Calculated properties

- the gas-phase dissociation HfCl2(NMe2)2⁻ → HfCl2(NMe2)⁻ + NMe2: ωB97M-V//ωB97X-D3(BJ) (remark: not checked against measurements) E$_{diss}$ at 0 K 3.40 eV
- gas-phase dissociation GeCl3(NSi2H6)⁺ → GeCl3 + NSi2H6⁺ (rearranged): ωB97M-V//ωB97X-D3(BJ) (remark: not checked against measurements) E$_{diss}$ at 0 K 0.08 eV